We ran SevenNet-l3i5 (machine-learned potential) on CuMgF<sub>4</sub> [P2<sub>1</sub>/c] and found that its Hill shear modulus is 33.00 GPa, its VRH Young's modulus is 86.62 GPa, its isotropic Poisson ratio (VRH) is 0.312, its longitudinal wave velocity of the polycrystalline aggregate is 5.572 km s⁻¹, its shear sound speed (polycrystalline) is 2.910 km s⁻¹ and its θ<sub>D</sub> from elastic constants is 427.7 K. When MgSc3O [Pm-3m] is calculated with SevenNet-l3i5 (machine-learned potential), the Hill shear modulus is 37.27 GPa, the VRH Young's modulus is 99.55 GPa, the single-crystal elastic constant C11 is 139.3 GPa, the single-crystal elastic constant C12 is 81.85 GPa, the single-crystal elastic constant C44 is 44.38 GPa and the isotropic Poisson ratio (VRH) is 0.336. When MgCuP [F-43m] is calculated with PET-OMAD-S (machine-learned potential), the Hill shear modulus is 43.03 GPa, the VRH Young's modulus is 110.8 GPa, the single-crystal elastic constant C11 is 139.8 GPa, the single-crystal elastic constant C12 is 60.27 GPa, the single-crystal elastic constant C44 is 45.37 GPa and the isotropic Poisson ratio (VRH) is 0.287. We ran PET-MAD-S 1.6 (machine-learned potential) on ordered ZnS<sub>0.6</sub>Te<sub>0.4</sub> [I-4m2] and found that its Hill shear modulus is 30.12 GPa, its VRH Young's modulus is 77.78 GPa, its single-crystal elastic constant C11 is 111.7 GPa, its single-crystal elastic constant C12 is 27.98 GPa, its single-crystal elastic constant C13 is 49.21 GPa and its single-crystal elastic constant C33 is 83.22 GPa. We ran SevenNet-0+D3(BJ) (machine-learned potential) on LiTl4F5 [I4/m] and found that its Hill shear modulus is 9.05 GPa, its VRH Young's modulus is 23.51 GPa, its single-crystal elastic constant C11 is 23.45 GPa, its single-crystal elastic constant C12 is 12.67 GPa, its single-crystal elastic constant C13 is 17.87 GPa and its single-crystal elastic constant C33 is 45.29 GPa. When ordered CdS<sub>0.5</sub>Se<sub>0.25</sub>Te<sub>0.25</sub> [Amm2] is calculated with vdW-DF-C09, the Hill shear modulus is 10.79 GPa, the VRH Young's modulus is 30.52 GPa, the isotropic Poisson ratio (VRH) is 0.414, the longitudinal wave velocity of the polycrystalline aggregate is 3.683 km s⁻¹ and the shear sound speed (polycrystalline) is 1.410 km s⁻¹. We ran MACE-MPA-0 (machine-learned potential) on Fe3PbGe2 [P-6m2] and found that its Hill shear modulus is 42.10 GPa, its VRH Young's modulus is 109.9 GPa, its single-crystal elastic constant C11 is 196.7 GPa, its single-crystal elastic constant C12 is 95.07 GPa, its single-crystal elastic constant C13 is 40.47 GPa and its single-crystal elastic constant C33 is 134.0 GPa. We ran MACE-MPA-0 (machine-learned potential) on ScKTe<sub>2</sub> [P6<sub>3</sub>/mmc] and found that its Hill shear modulus is 17.22 GPa, its VRH Young's modulus is 43.06 GPa, its single-crystal elastic constant C11 is 54.40 GPa, its single-crystal elastic constant C12 is 16.80 GPa, its single-crystal elastic constant C13 is 15.90 GPa and its single-crystal elastic constant C33 is 52.75 GPa. We ran PET-MAD-S 1.6 (machine-learned potential) on ordered Ba<sub>0.5</sub>Sr<sub>0.25</sub>Ca<sub>0.25</sub> [Cmm2] and found that its Hill shear modulus is 6.48 GPa, its VRH Young's modulus is 16.45 GPa, its isotropic Poisson ratio (VRH) is 0.270, its longitudinal wave velocity of the polycrystalline aggregate is 2.608 km s⁻¹, its shear sound speed (polycrystalline) is 1.465 km s⁻¹ and its θ<sub>D</sub> from elastic constants is 127.4 K. When CuNdP<sub>2</sub> [I-4m2] is calculated with PET-OMat-S (machine-learned potential), the Hill shear modulus is 60.99 GPa, the VRH Young's modulus is 151.0 GPa, the single-crystal elastic constant C11 is 173.3 GPa, the single-crystal elastic constant C12 is 74.81 GPa, the single-crystal elastic constant C13 is 55.36 GPa and the single-crystal elastic constant C33 is 151.3 GPa. When RuLuNaH<sub>6</sub> [F-43m] is calculated with PET-OMAD-S (machine-learned potential), the Hill shear modulus is 34.26 GPa, the VRH Young's modulus is 87.50 GPa, the single-crystal elastic constant C11 is 112.4 GPa, the single-crystal elastic constant C12 is 41.93 GPa, the single-crystal elastic constant C44 is 33.64 GPa and the isotropic Poisson ratio (VRH) is 0.277. We ran SevenNet-0 (machine-learned potential) on Zn<sub>2</sub>PdMg [P4/mmm] and found that its Hill shear modulus is 18.73 GPa, its VRH Young's modulus is 52.95 GPa, its single-crystal elastic constant C11 is 115.7 GPa, its single-crystal elastic constant C12 is 104.6 GPa, its single-crystal elastic constant C13 is 86.59 GPa and its single-crystal elastic constant C33 is 133.2 GPa. We ran PBEsol on CaNbSbO6 [Cm] and found that its Hill shear modulus is 47.13 GPa, its VRH Young's modulus is 120.8 GPa, its Γ-point frequency of the computational cell's topmost phonon branch is 836.9 cm⁻¹, its enthalpy of mixing ΔH<sub>mix</sub> from the C2/m end members CaNb<sub>2</sub>O<sub>6</sub> and CaSb<sub>2</sub>O<sub>6</sub> is 20.29 meV atom⁻¹, its isotropic Poisson ratio (VRH) is 0.282 and its longitudinal wave velocity of the polycrystalline aggregate is 5.750 km s⁻¹. When La3RhAl3Ge2 [P-62m] is calculated with PET-MAD-S 1.6 (machine-learned potential), the Hill shear modulus is 40.00 GPa, the VRH Young's modulus is 100.3 GPa, the single-crystal elastic constant C11 is 93.59 GPa, the single-crystal elastic constant C12 is 40.27 GPa, the single-crystal elastic constant C13 is 53.71 GPa and the single-crystal elastic constant C33 is 148.4 GPa. We ran SevenNet-0 (machine-learned potential) on MgBi2O6 [P-31m] and found that its Hill shear modulus is 40.50 GPa, its VRH Young's modulus is 105.2 GPa, its single-crystal elastic constant C11 is 179.4 GPa, its single-crystal elastic constant C12 is 90.99 GPa, its single-crystal elastic constant C13 is 49.12 GPa and its single-crystal elastic constant C33 is 101.1 GPa. We ran PBEsol on RuLuKH<sub>6</sub> [F-43m] and found that its Hill shear modulus is 32.15 GPa, its VRH Young's modulus is 82.83 GPa, its single-crystal elastic constant C11 is 126.5 GPa, its single-crystal elastic constant C12 is 34.41 GPa and its single-crystal elastic constant C44 is 25.19 GPa. When AgLi<sub>3</sub>Cl<sub>4</sub> [I-42m] is calculated with PBEsol, the Hill shear modulus is 6.58 GPa, the VRH Young's modulus is 18.28 GPa, the single-crystal elastic constant C11 is 32.66 GPa, the single-crystal elastic constant C12 is 25.37 GPa and the single-crystal elastic constant C13 is 24.83 GPa. When K<sub>3</sub>H<sub>2</sub>Br [P-3m1] is calculated with SevenNet-0 (machine-learned potential), the Hill shear modulus is 9.69 GPa, the VRH Young's modulus is 23.89 GPa, the single-crystal elastic constant C11 is 26.71 GPa, the single-crystal elastic constant C12 is 8.83 GPa, the single-crystal elastic constant C13 is 9.45 GPa and the single-crystal elastic constant C33 is 25.10 GPa. We ran PET-OMat-S (machine-learned potential) on TiTlAu<sub>3</sub>S<sub>4</sub> [P-43m] and found that its Hill shear modulus is 9.47 GPa, its VRH Young's modulus is 26.50 GPa, its single-crystal elastic constant C11 is 65.50 GPa, its single-crystal elastic constant C12 is 33.22 GPa, its single-crystal elastic constant C44 is 6.52 GPa and its Γ-point frequency of the computational cell's topmost phonon branch is 381.6 cm⁻¹. We ran PBEsol on SnZnNa<sub>2</sub>SeS<sub>3</sub> [Cm] and found that its Hill shear modulus is 7.24 GPa, its VRH Young's modulus is 20.35 GPa, its Γ-point frequency of the computational cell's topmost phonon branch is 329.7 cm⁻¹, its enthalpy of mixing ΔH<sub>mix</sub> from the I-42m end members Na<sub>2</sub>ZnSnS<sub>4</sub> and Na<sub>2</sub>ZnSnSe<sub>4</sub> is 2.057 meV atom⁻¹, its isotropic Poisson ratio (VRH) is 0.405 and its longitudinal wave velocity of the polycrystalline aggregate is 3.697 km s⁻¹. When Ga<sub>3</sub>BN<sub>2</sub>P<sub>2</sub> [Pm] is calculated with PET-OMat-S (machine-learned potential), the Hill shear modulus is 80.08 GPa, the VRH Young's modulus is 196.6 GPa, the isotropic Poisson ratio (VRH) is 0.228, the H<sub>V</sub> (empirical estimate) is 12.09 GPa, the longitudinal wave velocity of the polycrystalline aggregate is 7.009 km s⁻¹ and the shear sound speed (polycrystalline) is 4.163 km s⁻¹. When SnNa<sub>2</sub>As<sub>2</sub> [P-3m1] is calculated with PET-OMat-S (machine-learned potential), the Hill shear modulus is 6.77 GPa, the VRH Young's modulus is 18.82 GPa, the single-crystal elastic constant C11 is 42.89 GPa, the single-crystal elastic constant C12 is 38.76 GPa, the single-crystal elastic constant C13 is 20.34 GPa and the single-crystal elastic constant C33 is 29.56 GPa. We ran Stillinger-Weber (force field) on ZnCd<sub>5</sub>Se<sub>3</sub>STe<sub>2</sub> [Cm] and found that its Hill shear modulus is 28.74 GPa, its VRH Young's modulus is 73.21 GPa, its Γ-point frequency of the computational cell's topmost phonon branch is 350.9 cm⁻¹, its enthalpy of mixing ΔH<sub>mix</sub> from the Cm end members Cd<sub>5</sub>ZnSe<sub>4</sub>Te<sub>2</sub> and Cd<sub>5</sub>ZnS<sub>4</sub>Te<sub>2</sub> is 1.437 meV atom⁻¹, its isotropic Poisson ratio (VRH) is 0.274 and its longitudinal wave velocity of the polycrystalline aggregate is 4.047 km s⁻¹. We ran MACE-MPA-0 (machine-learned potential) on Al<sub>2</sub>InAg<sub>3</sub>Se<sub>6</sub> [I-4] and found that its Hill shear modulus is 14.51 GPa, its VRH Young's modulus is 39.46 GPa, its single-crystal elastic constant C11 is 63.11 GPa, its single-crystal elastic constant C12 is 42.37 GPa, its single-crystal elastic constant C13 is 40.53 GPa and its single-crystal elastic constant C33 is 52.87 GPa.